First-principles data

formula & space group & expt. & theory & remark & result \\
\hline
Be/Te co-doped AlAs (Be: 10^17.2 cm⁻³, Te: 10^19.1 cm⁻³, growth temperature: 900 °C, anion share: 0.1) & - & - & VASP (PBEsol) & in holes, at the solubility limit & log10 of the doping limit in cm⁻³ 19.05 \\
KAs4O6Cl & #191 & - & hybrid DFT (HSE06) & - & calculated minimum direct band gap 4.69 eV \\
lutetium(III) telluride & #148 & - & hybrid DFT (HSE06) & - & calculated energy gap 1.49 eV \\
SiO2: α-quartz with 1 B added, and 1 O and 1 Si removed, in charge state −1, structure 7a5c55 & - & - & DFT (r2SCAN) & - & energy referenced to the starting point -4.59 eV \\
thortveitite-type yttrium disilicate & - & density 4.05 g/cm³ (keiviite, monoclinic, thortveitite group) & DFT (LDA) & - & density 4.14 g cm⁻³ \\
Ce4H(NH2)3N4 & #8 & - & r²SCAN+rVV10 & - & volume 10.9 Å3/atom \\
NaBaH3 & #221 & - & r²SCAN+U ΔSCF, scaled to measurement & - & absorption energy E_abs of the lowest Eu²⁺ 4f→5d transition 2.49 eV; 5d → 4f emission energy Eem of Eu²⁺ 1.52 eV \\
Sb solute in Ag at T = 300 °C & - & - & our DFT code (LDA) & - & exchange barrier Eex 0.540 eV; decimal logarithm of the solute diffusion coefficient in square centimetres per second -16.00 \\
LiTbCl4 & #88 & - & r²SCAN+rVV10 & - & volume 22.2 Å3/atom \\
Y2NiIr & Fm-3m & - & DFT (r2SCAN) & - & volume 19.6 Å3/atom \\
ZrBiH & P4/nmm & - & r²SCAN+rVV10 & - & E_form -0.50 eV/atom \\
NiAs-type nickel bismuthide & - & - & DFT (PBE) & - & volume 19.9 Å3/atom \\